1. orthorhombic HfZrMoTiO8 (space group P222), -0.8% uniaxial strain along [010]: DFT (PBEsol) largest single-site spin moment (m_max) 1.106 μB, E_strained − E_unstrained 0.642 meV atom⁻¹, uniaxial normal stress (compression negative) -2.461 GPa